1. monolayer SnTe in the SnS structure, at +2% biaxial strain, uniform polarization reversal at fixed lattice, s is the path length over all atoms: r2SCAN+rVV10 (remark: not checked against measurements) E_rel at s = 0.08 Å (reference: s = 0) 4.6 meV per 4-atom cell, E_rel at s = 0.18 Å (reference: s = 0) 14.4 meV per 4-atom cell, E_rel at s = 0.27 Å (reference: s = 0) 21.2 meV per 4-atom cell, E_rel at s = 0.34 Å (reference: s = 0) 22.7 meV per 4-atom cell, E_rel at s = 0.44 Å (reference: s = 0) 22.4 meV per 4-atom cell